Q: What does r²SCAN give for Ba3Lu4O9 [#146]?
A: The hydrostatic piezoelectric coefficient is 2.7 pC/N, the least principal strain coefficient in a field along the polar axis is 0.2 pC/N, the largest piezoelectric shear coefficient is 4.6 pC/N, the largest coupling of a shear thickness vibration is 0.6 % and the sensing figure of a clamped film is 2.3 GV/m.

Q: What does r²SCAN give for HfTi2N2 [#166]?
A: The volume is 12.2 Å³ per atom.

Q: What does r2SCAN+rVV10 give for Cs2Cd3Te4 [#72]?
A: The formation energy is -0.87 eV per atom.

Q: What does r2SCAN+U give for La2NiTiO6 [P21/c]?
A: The bulk modulus is 168 GPa.

Q: What does Meep, on r2SCAN with the gap of HSE06 give for Bi2GeTe4 [#166]?
A: The wire-grid extinction ratio at 193 nm is 8.4 dB and the wire-grid transmittance at 193 nm is 21 %.

Q: What does r²SCAN give for Hf3BeN [Cmcm]?
A: The magnetic moment is 0.00 μB per atom.

Q: What does r2SCAN+rVV10 give for orthorhombic PdS2 [Pbca]?
A: The lattice thermal conductivity in its best direction at 300 K by the Boltzmann equation in r2SCAN is 34.36 W/(m K).

Q: What does r²SCAN give for Hf2TaMn3 [#164]?
A: The magnetic moment is 0.23 μB per atom.

Q: What does AMSET without the carriers' screening of phonons (r2SCAN's bands fitted to HSE06's, with spin-orbit coupling) give for Ba2YInSe5 [#36]?
A: The share of polar phonons in the pure crystal's scattering of holes at 600 K is 99 %, the ratio of the best axis's peak power factor with holes at 600 K by AMSET to the worst axis's at that doping is 2.3, the peak power factor with holes at 600 K by AMSET along the best axis is 2.9 μW/(cm K²), the conductivity with 10¹⁹ holes per cm³ at 600 K by AMSET is 5 S/cm and the mobility with 10¹⁹ holes per cm³ at 600 K by AMSET is 3 cm²/(V s).

Q: What does r2SCAN+rVV10 give for Na4As3 [#63]?
A: The density is 3.17 g/cm³, the energy above competing phases is 5 meV/atom, the cohesive energy is 2.47 eV/atom and the states at Fermi level is 0.15 per eV per atom.

Task: estimate the r²SCAN result for MgBeTe2 [#33].
Answer: volume 27.8 Å³ per atom

Task: estimate the r²SCAN result for Sc5Zn2Sb [#140].
Answer: formation energy -0.54 eV per atom